harmonic transition-state theory on rev-vdW-DF2 run on the reaction CH3OH* → CH2OH* + H* on Mo(110) precovered with 12.5 CO per nm², 1.12 nm² cell (remark: this method missed its lab check on clean surfaces' barriers) finished: log₁₀ of the forward rate constant kf (s⁻¹) at 200 °C = 2.4, log₁₀ of the forward rate constant kf (s⁻¹) at 300 °C = 4.0, log₁₀ of the forward rate constant kf (s⁻¹) at 400 °C = 5.2, log10 of the reverse rate coefficient in s⁻¹ per surface site at 300 °C, for unit coverages of the reacting species = 6.9, log10(reaction probability per collision from the gas) at 300 °C, site blocking by the layer ignored = -9.5
ωB97X-D3(BJ) run on gaseous Ir(cyclo[C(CHCH3)CHCHCHCH])(CO)2 finished: total dipole moment = 3.31 D
rev-vdW-DF2 run on adlayer of MoCp on Si-terminated Mo5Si3(110), 1.01 nm² cell (remark: at best metastable in rev-vdW-DF2; a forced packing, past saturation; the program warned about an electronic state) finished: work function Φ at 6.0 nm⁻² = 3.93 eV, mean Bader charge per adsorbate at 6.0 per nm² = -0.03 e
r2SCAN run on amorphous In-Ga mixed oxide with a molar In-to-Ga ratio of 1:1, Ga atom (bonded to 4 O; 3.31 Å from the defect) at an O vacancy holding two H (charge 0; as two H on metals; the missing O was bonded to 2 In and 2 Ga; nearest metals Ga at 2.2 Å, Ga at 2.2 Å, In at 2.3 Å, In at 2.8 Å and In at 3.4 Å) (remark: not checked against measurements; a learned potential made the glass; with the core hole its sign may differ) finished: Ga 1s binding energy shift in the initial-state approximation, relative to the Ga mean in the pristine film = -0.18 eV, change in the atom's initial-state Ga 1s binding energy on introducing the defect = 0.13 eV
optB86b-vdW on r2SCAN geometries run on Re (rhenium) (P6₃/mmc), vacancy-mediated Ca diffusion, on Re's site, paired with a vacancy of Re (remark: the same calculation in r2SCAN missed its lab check on differences between solutes; may not be converged with the cell's size) finished: diffusion activation energy at the equilibrium vacancy concentration = 4.17 eV, activation energy of diffusion at a fixed vacancy concentration = 0.83 eV
RPBE on rescaled rev-vdW-DF2 geometries run on layer of atomic N on the ferromagnetic Ni(111) surface, 4.2 N atoms/nm² (remark: the same calculation in rev-vdW-DF2 missed its lab check on pure metals) finished: average N adsorption energy referenced to gaseous NH₃ less 3/2 H₂, negative if exothermic = 0.97 eV
r2SCAN run on monoclinic HfO2 (P21/c), Si on Hf's site next to Ti on Hf's site, charge 0, atom: O with 1 Si at 1.69 Å and 2 Hf at 2.31 to 2.37 Å, 1.7 Å from the defect finished: net Bader charge on O in the ground state = -1.50 e, O Bader charge variation ΔQ with respect to the perfect lattice = -0.15 e
transition-state theory on rev-vdW-DF2//r2SCAN+rVV10 run on (101)-oriented alpha-cristobalite SiO₂ with a silanol number of 4.9 OH/nm2 (all single silanols), reaction O-BEt2* + NH3 → O-BEt(NH2)* + C2H6 (co-reactant's ligand exchange; following O-H* + BEt3 → O-BEt2* + C2H6; the grafted B is bonded to one O of the surface), 1.63 nm² cell (remark: r2SCAN+rVV10 missed its lab check on barriers) finished: log10 of the barrier-crossing rate in s⁻¹ per vacant site from the gas phase at 100 °C and 1 Torr = -6.2, log10 of the barrier-crossing rate in s⁻¹ per vacant site from the gas phase at 200 °C and 1 Torr = -4.6, log10 of the barrier-crossing rate in s⁻¹ per vacant site from the gas phase at 300 °C and 1 Torr = -3.6, log10 of the barrier-crossing rate in s⁻¹ per vacant site from the gas phase at 400 °C and 1 Torr = -2.9, lg(k/s⁻¹) for passage over the barrier from the adsorbed state at 100 °C = -5.6, lg(k/s⁻¹) for passage over the barrier from the adsorbed state at 200 °C = -1.9
RPBE on r2SCAN geometries run on Si(111), with one H on each top Si atom, then modified (added HF: 1.7 per nm²), recoil ejection of Si(SiH)F2 from the surface, kick along the outward normal to the group Si(SiH)F2 as a whole, which has 3 Si-Si bonds to the surface and whose Si lies 2.98 Å below the highest atom, 1.15 nm² cell at 0 K (remark: the same calculation in r2SCAN missed its lab check on differences between elements' cohesive energies) finished: energy to remove a neutral Si(SiH)F₂ fragment to infinity without any relaxation = 6.10 eV
DD-PBE0 on HSE06 geometries run on rutile titanium(IV) oxide, Ru replacing Ti (RuTi), charge +3, spin 1/2, about Cs symmetry, nucleus: O with 3 Ti at 1.93 to 2.03 Å, 3.56 Å from the atom with the most spin, mean of 2 alike finished: Fermi contact hyperfine coupling a_iso of ¹⁷O = -1.21 MHz, ¹⁷O dipolar hyperfine coupling T (A∥ = a_iso + 2T) = -1.97 MHz, nuclear quadrupole coupling constant of ¹⁷O = -1.39 MHz, N↑ − N↓ in the atom's Voronoi cell = 0.010 electrons
TASK on r2SCAN geometries run on Zn2SnO4 (P4122) with Sb on 6.25% of the Zn sites (1.5×10²¹ cm⁻³), periodic array of neutral dopants, site beside 4 O, at the undoped r2SCAN lattice, site symmetry 2, no spin-orbit coupling (remark: the same calculation in HSE06 missed its lab check) finished: optical (conductivity) effective mass of electrons = 0.556 m_0, intraband plasma frequency = 1.96 eV
r2SCAN run on CoAl (cobalt monoaluminide) (Pm3̄m), in uniaxial strain normal to (111), lateral lattice held (remark: run without spin, though a magnetic state lies lower at the highest stress) finished: Cauchy stress at 1.2% tensile strain = 4.77 GPa, Cauchy stress at 3% tensile strain = 11.0 GPa, Cauchy stress at 6% tensile strain = 19.4 GPa, Cauchy stress at 9% tensile strain = 25.5 GPa, Cauchy stress at 12% tensile strain = 29.9 GPa, Cauchy stress at 15% tensile strain = 33.0 GPa